Calculated properties

Zn2SiGeN4 (space group Pc) | hybrid DFT (HSE06) (remark: doubtful: it includes the strain energy of another functional's geometry) | ΔE_mix vs. Pna21 ZnGeN2 and Pna21 ZnSiN2 2.263 meV atom⁻¹